formula & space group & method & result \\
\hline
NiAs-type molybdenum mononitride & P6$_3$/mmc & DFT-PBEsol & DOS near E$_F$ (about ±0.2 eV) 0.456 states/eV per atom; mean magnitude of the group velocity on the Fermi surface 7.081 10⁵ m/s \\
potassium indium cobalt fluoride K$_2$InCoF$_6$ & Fm$\bar{3}$m & DFT (LDA) & DOS near E$_F$ (about ±0.2 eV) 0.885 states/eV per atom; spin polarization around the Fermi energy -92.71 %; highest spin magnetic moment among all atomic sites 2.417 μB \\